Ba2LuVO6 (barium lutetium vanadium oxide) [Fm-3m, no. 225]
functional: G₀W₀@r2SCAN, before the exciton
calculated fundamental gap from G0W0 without electron–hole interaction: 2.90 eV

NiMnO2F2 [Cmmm, no. 65]
functional: r2SCAN+rVV10
volume: 9.9 A^3/atom

Gd-Pt-Zn compound GdPtZn [Pnma, no. 62]
functional: GGA-PBE
largest site-resolved magnetic moment: 6.95 μ_B
net magnetization: 0.00 T
absolute spin polarisation at the Fermi level: 0.0 %
magnetic energy difference ΔE = E_other − EFM (lowest-energy other order): -4 meV per magnetic atom

KPO3 [P212121, no. 19]
functional: G₀W₀@r2SCAN, before the exciton
calculated fundamental gap from G0W0 without electron–hole interaction: 8.93 eV